{"compound": "(100)-oriented monoclinic BAsSe3 surface", "space_group": "P21/c", "method": "r²SCAN+rVV10", "ionization potential [eV]": 5.97}
{"compound": "(01-12)-oriented rhombohedral AlRuO3 surface", "space_group": "R32", "method": "r2SCAN", "ionization potential [eV]": 4.82}
{"compound": "(001)-oriented monoclinic Mg2HfSn2Se8 surface", "space_group": "P21", "method": "r²SCAN+rVV10", "ionization potential [eV]": 6.16}
{"compound": "(110)-oriented orthorhombic Ac3AlO6 surface", "space_group": "Cmc21", "method": "r2SCAN", "ionization potential [eV]": 4.38}
{"compound": "(121)-oriented orthorhombic ScTiO3 surface", "space_group": "Pnma", "method": "r2SCAN", "ionization potential [eV]": 3.45}
{"compound": "(001)-oriented monoclinic SnSi2O6 surface", "space_group": "C2", "method": "r2SCAN", "ionization potential [eV]": 8.61}
{"compound": "(100)-oriented tetragonal SiS2 surface", "space_group": "I-42d", "method": "r2SCAN", "ionization potential [eV]": 5.93}
{"compound": "(110)-oriented orthorhombic ZnBeSe2 surface", "space_group": "Pmc21", "method": "r2SCAN", "ionization potential [eV]": 6.04}
{"compound": "LiInS2", "space_group": "R-3m", "system": "(10-14) surface", "method": "r²SCAN+rVV10", "ionization potential [eV]": 5.87}
{"compound": "Rb2BaSiO4", "space_group": "C2/m", "system": "(11-1) surface", "method": "LDA", "ionization potential [eV]": 3.71}
{"compound": "(310)-oriented tetragonal Mg4ZnS5 surface", "space_group": "I4/m", "method": "r2SCAN", "ionization potential [eV]": 5.65}
{"compound": "Lu2TeSIBr", "space_group": "P21/m", "system": "(001) surface", "method": "r2SCAN", "ionization potential [eV]": 5.81}